First-principles data

formula	space group	method	calculated band gap [eV]	observed
hafnia	Pnma	AM05	4.74	HfO2 (amorphous): band gap = 5.7 eV (electron energy loss spectroscopy)
MgLa2ZrO	P4/mmm	r²SCAN	0.00	-
Sc4Ga3N7	Immm	HSE06	2.32	-
SnPb2SSe2	P-3m1	HSE06	0.44	-